## freestanding (-111)-oriented monoclinic Hf0.5Zr0.5O2 (P21/c) thin film with a thickness of 6 cation layers, Hf and Zr in alternate planes, with 2 H2O taken up on each face, doped with 2 Gd for Hf and 1 O vacancy per 44 Å² cell, dopants in the second cation layer at the face with the higher vacuum level before doping
r2SCAN+rVV10 results
remark: not checked against measurements; sensitive to the arrangement of H
change on doping in the vacuum-level step (face with the higher vacuum level before doping minus face with the lower vacuum level before doping): -0.43 eV

## β-Si3N4(0001) with 6.0 NH2 and 6.0 NH per nm², reaction N-WCl4* + N2H4 → N-WCl3(NHNH2)* + HCl (co-reactant's ligand exchange; following N-H* + WCl5 → N-WCl4* + HCl; the grafted W is bonded to one N of the surface; one surface proton has also moved), 1.50 nm² cell
rev-vdW-DF2//r2SCAN+rVV10 results
remark: not checked against measurements
adsorption energy before reaction (negative if bound): -0.98 eV
reaction energy (from the separated reactants to the separated products): 0.56 eV
reaction energy (from the separated reactants to the separated products, at the best site found): 0.31 eV
reaction energy (from the separated reactants to the adsorbed products, before desorption): 0.14 eV
desorption energy of the gaseous product: 0.42 eV

## B2H6 on θ-TaN(0001) with a full NH layer in place of the next N layer, adsorbed as the whole molecule, 1.12 per square nanometre
r2SCAN+rVV10 results
remark: an idealized termination
deformation energy of the surface: 0.03 eV
deformation energy of the adsorbate: 0.00 eV
interaction energy of the deformed adsorbate and surface: -0.34 eV
nonlocal dispersion term of the adsorption energy: -0.21 eV

## (Ca, Hf) co-doped layered hexagonal AlN with 8.33% Ca and 8.33% Hf on the cation sites, layers held flat, Al40Ca4Hf4N48 SQS supercell, one configuration, coherent with wurtzite (0001) at +2% biaxial strain
r2SCAN+rVV10 results
volume per cation site: 20.51 Å³
c/a ratio: 1.358
mean in-plane stress (positive if tensile): -15.8 GPa

## scission of surface-bound SiHN(CH3)2 into surface-bound N(CH3)2 and SiH on the Si/Ti termination of Ti5Si3(0001)
harmonic transition-state theory on RPBE//rev-vdW-DF2 results
remark: the program warned about an electronic state
log10 of the forward rate constant in s⁻¹ (200 °C): 3.6
log10 of the forward rate constant in s⁻¹ (300 °C): 5.4
log10 of the forward rate constant in s⁻¹ (400 °C): 6.6
log10 of the backward rate constant in s⁻¹ (300 °C, per site at unit coverages): 7.1

## nickel germanide (NiGe) (Pnma), structure type MnP, b < a < c, shear plane (101), shear direction [010], all other σij = 0
DFT-r2SCAN results
remark: the structure may change to another form before the highest stress
strain normal to the plane (at 21% shear strain): -2.0 %
strain normal to the plane (at 21.4% shear strain): -2.4 %
strain normal to the plane (at 22.8% shear strain): -4.0 %
strain normal to the plane (at 24.5% shear strain): -4.1 %

## cleavage of the Sn–O bond by HF in water for the Sn(OH)3-OSn(OH)3 cluster model of SnO2, 6 extra explicit H2O, [etchant] = 1 M, incoming ligand coordinates to the metal first
ωB97M-V/C-PCM//B3LYP-D4 results
remark: this method missed its lab check; in ωB97M-V/SMD it lies below a neighboring minimum, so is no barrier from that side; includes the metal's uptake of water; the metal may hold too few waters; forms with a further bridge, which can be much lower, were left out
Gibbs energy of the second transition state relative to the separated reactants (2 H transfers, 25 °C): -98.6 kJ/mol

## In2O3 in the amorphous state, In atom (with a share of the trapped electrons; neighbours O at 2.05, 2.13 and 2.23 Å; nearest metal In at 3.00 Å; 4.37 Å from the defect) at interstitial H (charge -1; as a hydroxyl; nearest metals In at 2.3 Å, In at 2.6 Å, In at 2.7 Å, In at 2.9 Å and In at 3.0 Å)
DFT-r2SCAN results
remark: such values missed their lab check, which had only other elements; a learned potential made the glass; metals trap two of the electrons, and in HSE06 such forms are almost never as stable as charge +1; includes a lasting rearrangement of the glass
quadrupole coupling C_Q of ¹¹⁵In: -286 MHz
field-gradient asymmetry η: 0.58